With HSE06-D3(BJ)//r²SCAN+rVV10, we obtain for the reaction O-SiH(NMe2)2* + OH → O-SiH(NMe2)(NMeCH2)* + H2O (hydrogen abstraction by a radical; following O-H* + SiH(NMe2)3 → O-SiH(NMe2)2* + HNMe2; the grafted Si is bonded to one O of the surface) on α-cristobalite SiO2(101) with 4.9 single silanols per nm² (1.63 nm² cell) (remark: not checked against measurements; an electron probably moves, or a bond changes, on adsorption; the surface has already gained unpaired spins) a reactant adsorption energy (negative if bound) of -1.59 eV.